compound & symmetry & system & theory & remark & result \\
\hline
atomic boron incorporated interstitially just below the (100)-oriented Rh surface & - & B coverage of 1.7 atoms/nm², most favorable site 2.15 to 4.3 Å beneath the surface & rev-vdW-DF2 & - & maximum host-atom displacement 0.21 Å; lattice distortion energy of the host 0.81 eV \\
amorphous In-Zn oxide (In:Zn = 5:1) & - & In atom (with a share of the trapped electrons; neighbours O at 2.09, 2.11, 2.16 and 2.19 Å; nearest metal Zn at 2.98 Å; 2.12 Å from the defect) at an O vacancy (charge 0; the missing O was bonded to 3 In and 1 Zn; nearest metals In at 2.1 Å, Zn at 2.1 Å, In at 2.1 Å, In at 2.4 Å and In at 3.8 Å) & LAK on r2SCAN geometries & such values missed their lab check, which had only other elements; a learned potential made the glass; it may ionize in a larger cell & C_Q (e²qQ/h) of ¹¹⁵In 149 MHz; EFG tensor asymmetry 0.67 \\
cubic rocksalt (B1) AlN with beryllium and silicon substituting 8.33% and 8.33% of the cations, respectively & - & fully relaxed Al40Be4Si4N48 supercell, one special quasi-random structure & r2SCAN+rVV10 & - & Bader charge of Al (average) 2.55 e; Bader charge of Si (average) 3.17 e; Bader charge of Be (average) 1.75 e; Bader charge of N (average) -2.53 e \\
tetragonal PbTiO3 & - & Mo in an interstitial position & HSE06 & a lower state may be missing; a further charge may be stable; this method missed its lab check & max. stable charge state q 6 e; lowest stable charge state 0.00 e \\
TaP & I4_1md, no. 109 & substrate-free layer, 1.14 nm thick, parallel to the (001) plane, 8 atomic layers thick, inequivalent surfaces, Ta-terminated top covered by an ordered chlorine overlayer at 9 atoms nm⁻², T = 300 K, current ∥ the less conductive in-plane ⟨100⟩ axis & r²SCAN & not checked against measurements & G_ball/W (ΔE_F = -0.2 eV) 4.89 G₀/nm; G_ball/W (ΔE_F = -0.1 eV) 4.24 G₀/nm; G_ball/W (ΔE_F = +0.1 eV) 2.34 G₀/nm; G_ball/W (ΔE_F = +0.2 eV) 1.84 G₀/nm \\
a-In–Ga–Zn–O with cation ratio In:Ga:Zn = 1:1:2 & - & In atom (bonded to 6 O; 3.93 Å from the defect) at an O vacancy with one H 2.1 Å away (charge -1; as H on metal; the missing O was bonded to 1 Ga and 3 Zn; the metals nearest to the vacant site are Ga at 1.5 Å, Zn at 1.7 Å, Zn at 1.8 Å, Zn at 2.0 Å and Zn at 3.3 Å) & LAK on r2SCAN geometries & such values missed their lab check, which had only other elements; a learned potential made the glass; it may ionize in a larger cell; metals trap two of the electrons, and in HSE06 such forms are almost never as stable as charge +1 & C_Q (e²qQ/h) of ¹¹⁵In -228 MHz \\
MoSi2 & I4/mmm, no. 139 & substrate-free layer, 2.94 nm thick, parallel to the (110) plane, 13-atomic-layer slab, ordered F adsorption on the top side at a coverage of 5.6 × 10¹⁴ atoms/cm², conduction along [1-10] at 300 K & PBEsol on rescaled r2SCAN geometries & not checked against measurements & Sharvin conductance per unit width 8.35 G₀/nm; conductance per unit cross-section in the ballistic limit 0.220 ×10¹⁵ S/m²; (G_bal/A)/(G_bal/A)_bulk 1.81; σ/σ_bulk (same constant τ) 1.31; ballistic conductance relative to the clean film along the same crystal direction 0.902 \\
α-cristobalite SiO2(101) with 4.9 single silanols per nm² & - & reaction O-Mo(NtBu)2(NMe2)* + H2O → O-Mo(NtBu)(NHtBu)(NMe2)(OH)* (addition across a double bond; following O-H* + Mo(NtBu)2(NMe2)2 → O-Mo(NtBu)2(NMe2)* + HNMe2; the grafted Mo is bonded to one O of the surface), 1.63 nm² cell & transition-state theory on HSE06-D3(BJ)//r2SCAN+rVV10 & not checked against measurements & lg(k/s⁻¹), adsorbed state → TS, at 300 °C 7.0; lg(k/s⁻¹), adsorbed state → TS, at 400 °C 7.9 \\
clean InN(10-10) & - & neutral S atom on N's site, 1.61 nm² cell & r2SCAN+rVV10 & - & net Bader charge on the S atom in the outermost atomic layer -0.95 e; Bader partial charge on sulfur in the 2nd atomic layer -1.02 e; S Bader charge, third atomic layer -1.07 e; Bader charge of the S atom in the fourth atomic layer -1.05 e; S Bader charge, sixth atomic layer -1.06 e \\
monoclinic Ga2O3 & - & Be-on-Ga substitution complexed with a Be-on-Ga substitution, charge -1, spin 1/2, on the Ga site with 4 O at a mean 1.84 Å and the Ga site with 4 O at a mean 1.84 Å, about Cs symmetry, nucleus: O with 3 Ga at 1.84 to 1.94 Å, 2.64 Å from the atom with the most spin & HSE06 & - & p-projected spin magnetization within the atom's PAW sphere 0.051 electrons \\
cubic CaF2 & - & H in an interstitial position, charge +1, D2h symmetry, local vibrational mode: the highest of 3, an asymmetric F-H-F stretch & r²SCAN & - & KE(defect H)/KE(mode) 0.96; displacement angle θ relative to ⟨100⟩ (defect H) 2 deg \\
Br-exchanged Ge(100)-(2×1):H (one H per dimer atom) with 6.3 H per nm² converted to Br & - & 1.28 nm² slab cell & r2SCAN+rVV10 & - & no. of broken back bonds (whole cell) 0 \\
amorphous InGaZnO4 of low density (4.75 g/cm³) & - & O atom (bonded to 1 In, 1 Ga and 1 Zn; 3.84 Å from the defect) at an O vacancy holding one H (charge -1; as H on metal; the missing O was bonded to 2 In, 1 Ga and 1 Zn; nearest metals In at 1.7 Å, Ga at 2.0 Å, In at 2.4 Å, Zn at 2.7 Å and Zn at 3.4 Å) & r²SCAN & not checked against measurements; a learned potential made the glass; it may ionize in a larger cell; metals trap two of the electrons, and in HSE06 such forms are almost never as stable as charge +1; without the cell's charged background, about 0.2 eV higher per unit of positive charge; with the core hole its sign may differ & O 1s binding energy shift in the initial-state approximation, relative to the O mean in the pristine film -0.01 eV; initial-state contribution to the O 1s binding energy shift, referenced to the same atom with no defect present -0.46 eV \\
amorphous Ga-Zn oxide (Ga:Zn = 1:2) & - & O atom (neighbours Ga at 1.82 Å (which has 4 O), Zn at 1.92 Å (4 O), Zn at 1.94 Å (4 O)), defect-free, quenched sample 3, 1 eV broadening, energy scale calibrated to ZnO's measured peak & r2SCAN with half a core hole & not checked against measurements; a learned potential made the glass & oxygen K-shell absorption cross-section σ at the spectrum's only peak 1.28 Mb \\
clean Pt(111) & - & ordered monolayer of the alkyne C8H6 (R-C≡CH → RCC* + ½ H2, R = phenyl), grafting density 5 molecules/nm², 2 per simulation cell & optB88-vdW on rev-vdW-DF2 geometries & this kind of calculation missed its lab check; such changes were mostly too negative; noisy by about 0.05 eV; includes a rearrangement of the surface & work-function modification Δϕ due to the coating -2.50 eV \\
Pca2₁ ZrO2 with Si on 3.12% and Ce on 3.12% of the cation sites & - & fully relaxed Zr30SiCeO64 supercell, one special quasi-random structure & HSE06 & not checked against measurements; uncertain, as one strain is very soft & isotropic aggregate bulk modulus, (K_V + K_R)/2 188 GPa; VRH shear modulus 92 GPa \\
H loss from adsorbed (CH3)3CNH2 to give (CH3)3CNH* and H* on Mo(110) after preadsorption of 2.3 C5H5 per nm² & - & slab cell with a surface area of 1.75 nm² & harmonic transition-state theory on rev-vdW-DF2 & this method missed its lab check on clean surfaces' barriers; may be too fast, as any rise to the separated fragments isn't counted & log10 of the rate constant of the forward reaction in s⁻¹ at 200 °C 7.2; log10 of the rate constant of the forward reaction in s⁻¹ at 300 °C 8.2; log10 of the rate constant of the forward reaction in s⁻¹ at 400 °C 8.9 \\
an extra Sr atom in amorphous SiBCN with 8% H & - & charge 0, mean over cells' lowest sites & r2SCAN+rVV10 on r2SCAN geometries & not checked against measurements; the glass is a bond-switching model; the guest binds to a flaw of the glass in some cells; the glass settled further in some cells & formation energy in the Sr-rich limit (bulk Sr reference) -3.23 eV; formation energy with μ_Sr set to the energy of an isolated Sr atom -5.21 eV \\
c-In2O3 & - & N-on-O substitution complexed with a Ga-on-In substitution, most favourable atomic arrangement for each defect charge & r²SCAN & not checked against measurements & relaxation volume in charge state 0 -6.0 Å³ \\
Th diffusion along the coincidence interface of Ir(111) with Si-terminated 3C-SiC(111) & - & matched at 4:3 surface cells, rotated by 30°, SiC strained by 1.9% and 1.9% & PBEsol & the same calculation in r2SCAN missed its lab check; an idealized interface & Th_Ir–V_Ir pair migration barrier along [-101] 3.57 eV; Th_Ir–V_Ir pair migration barrier along [1-21] 3.57 eV \\
Al–N bond cleavage in Al(OH)2(H2O)-NHAl(OH)2(H2O) (a cluster model of AlN) by H3PO4 in aqueous solution & - & 3 added explicit waters, c(etchant) = 1 mol/L, via initial addition of the new group to the metal & LC-ωPBE-D3(BJ)/SMD//B3LYP-D4 & this method missed its lab check; the change with temperature is unreliable; the metal has fewer neighbors than in many solids, so may react far more easily than its film; the metal may hold too few waters; ωB97M-V's barriers on metals are below measured ones; forms with a further bridge, which can be much lower, were left out & lg(k/s⁻¹) per bond from Eyring theory at 80 °C and c(etchant) = 1 mol/L 3.9; lg(k/s⁻¹) per bond from Eyring theory at 160 °C and c(etchant) = 1 mol/L 5.7 \\
HfO2 on SiO2 (both amorphous) & - & added F atom (bonded to 2 Hf at 2.07 to 2.24 Å with an angle of 139°; 0.3 Å into the amorphous SiO2 from the interface) at an O vacancy with added 2 F (charge 0; 0.8 Å into the amorphous HfO2 from the interface) in a stack & HSE06 & one small model of the interface; includes a wider rearrangement of the stack & ground-state IAO charge of F -0.50 e \\
ZrSi2 & Cmcm, no. 63 & randomly distributed N interstitials, N_defects/N_sites = 5.9/100 & PBEsol & the interstitials may not be on their most stable site & typical spacing from one nitrogen atom to the closest other nitrogen atom 3.86 Å; typical d_NN(N→Zr) 2.19 Å; typical d_NN(N→Si) 1.78 Å; typical spacing from one zirconium atom to the closest other zirconium atom 3.59 Å; typical d_NN(Zr→Si) 2.67 Å; typical spacing from one silicon atom to the closest other silicon atom 2.54 Å \\
a single Zr adatom at a close-packed step of Nb(110) & - & - & transition-state theory on PBEsol & the same calculation in r2SCAN+rVV10 missed its lab check on barriers & ledge-diffusion hop rate per path along the step bottom at 25 °C 2.1e+07 s⁻¹; ledge-diffusion hop rate per path along the step bottom at 100 °C 2.1e+08 s⁻¹; ledge-diffusion hop rate per path along the step bottom at 250 °C 2.9e+09 s⁻¹; ledge-diffusion hop rate per path along the step bottom at 400 °C 1.3e+10 s⁻¹ \\
(0001) surface of β-Si3N4 with 6.0 NH2 nm⁻² and 6.0 NH nm⁻² & - & etch step F2(g) → 2 F (near the surface, with no covalent bond to it), with none of the surface's bonds parted, where those two aren't free atoms, but lie 2.0 Å apart as the molecule's anion (the first reaction of F2 near the Si-N back bond of (*N)2SiF2; once the site has reacted with 1 HF; the site also has a dative bond to *NH2), 1.50 nm² slab cell & rev-vdW-DF2//r2SCAN+rVV10 & not checked against measurements; its electronic state is in doubt; the gas has taken charge in one state, which semilocal DFT tends to put too low & reaction energy relative to the separated reactants -1.60 eV \\
reaction IrCl(CO)3(g) + Si2Cl6(g) → Ir(SiCl3)(CO)3(g) + SiCl4(g) & - & - & ωB97M-V//ωB97X-D3(BJ) & - & Eckart κ(T) for the highest transition state at T = 100 °C 1; Eckart κ(T) for the highest transition state at T = 200 °C 1; Eckart κ(T) for the highest transition state at T = 300 °C 1; Eckart κ(T) for the highest transition state at T = 400 °C 1 \\
reaction Ru(CH2CHCHCH2)(PhEt)* → Ru(CH2CHCHCH2)* + PhEt* on Ru(0001) precovered with 1.3 PhEt per nm² & - & 1.59 nm² cell, PhEt: ethylbenzene & rev-vdW-DF2 & this method missed its lab check on clean surfaces' barriers; an adsorbate's ring lies on the surface, and has nearly left its metal; an earlier saddle may be higher & forward activation barrier from the adsorbed reactant 0.10 eV \\
Mn substituting for Al at the coincidence interface of Al-terminated θ-CuAl2(001) with two sheets of graphene & - & substituting on the most open Al site, one solute atom per 1.08 nm², matched at 3:20 surface cells, rotated by 15°, graphene strained by 3.5% and -0.4% & r2SCAN+rVV10 & not checked against measurements; an idealized interface, with no sites tried inside the graphene & ΔE_seg from a substitutional site in bulk CuAl2 (negative = attractive) 0.14 eV \\
missing oxygen atom with 2 added hydrogen atoms near the monolayer-WS2/amorphous-HfO2 interface & - & 1.1 Å into the a-HfO2 from interface 1 & TASK & one site in one model; shallow levels aren't counted; the passivant doesn't stay bonded at the defect; the defect moves or rebonds away from this site & energetically favored charge state with E_F at the top of the valence band of monolayer WS2 4 e; energetically favored charge state for a Fermi energy at the bottom of the conduction band of single-layer WS2 2 e \\
uncoated GaN(10-10) substrate & - & ordered monolayer of the alcohol C8H18O (R-OH → RO* + H*, R = octyl, H* on a surface anion) & r2SCAN+rVV10 on rev-vdW-DF2 geometries & this kind of calculation missed its lab check & surface density that minimises the energy per adsorbed molecule (2.43, 3.04 and 4.06 compared) 4.06 molecules/nm² \\
amorphous In-Ga oxide (In:Ga = 2:1) & - & Ga atom (bonded to 4 O; 2.83 Å from the defect) at interstitial H (charge -1; as H on metal; nearest metals In at 1.8 Å, Ga at 2.5 Å, Ga at 2.8 Å, Ga at 2.9 Å and Ga at 3.0 Å) & r²SCAN & such values missed their lab check; a learned potential made the glass; usually not the lowest form at this charge; includes a lasting rearrangement of the glass & ⁷¹Ga QCC (C_Q) 20.4 MHz; EFG tensor asymmetry 0.51 \\
Ga-doped Si3Ge (P-4m2, 0.694% of Si sites substituted, 2.5×10²⁰ cm⁻³) & - & ordered alloy host, neutral dopants in a periodic supercell, site with 2 Si and 2 Ge neighbors, lattice fixed at undoped r2SCAN values, C_2v site, without spin-orbit coupling & LAK on r2SCAN geometries & the same calculation in HSE06 missed its lab check; another form is close in energy, and other methods may prefer it & Drude optical mass parallel to c for the rigid valence bands of the undoped host with the same number of holes 0.330 m_0; m*_opt ⊥ c (rigid-band model of the undoped host at the same hole density) 0.332 m_0 \\